NbMo (Cmmm, orthorhombic), (131) face by DFT (r2SCAN) -> work function 3.87 eV
Pd2ZrGa (Fm-3m), (331) surface by DFT (r2SCAN) -> work function 4.33 eV
Ca3AuN (Pnma, orthorhombic), (100) face by DFT (r2SCAN) -> work function 2.68 eV
Heusler Co2NbAl, (111) face by DFT (r2SCAN) -> work function 4.55 eV
ScRh2Cd (Fm-3m), (110) surface by DFT (r2SCAN) -> work function 4.22 eV
ScTeSe4 (C2/m, monoclinic), (11-1) face by r²SCAN+rVV10 -> work function 5.58 eV
Hf3ZnO (Cmcm), (150) surface by DFT (r2SCAN) -> work function 3.74 eV
YSn2 (Cmcm), (101) surface by DFT (r2SCAN) -> work function 3.82 eV